First-principles data

With r²SCAN, we obtain for Li3MgZrNb3W4O24 (Pmm2) an ion-clamped dielectric constant of 4.87, a min. optical phonon freq. (Γ point) of -81 cm⁻¹ and a frequency of the highest optical mode at the Γ point (LO–TO splitting included) of 971 cm⁻¹.